formula; space group; theory; remark; maximum magnetic moment on an individual atom [μ_B]; Js [T]; magnetic energy difference ΔE = E_other − EFM (lowest-energy other order) [meV per magnetic atom]
Nd2NiGeO6; P21/c; r2SCAN; 4f moments left out; 1.64; 0.00; -9
MnHf3Se7 (manganese hafnium selenide); C2/m; r2SCAN+rVV10; -; 4.30; 0.00; -126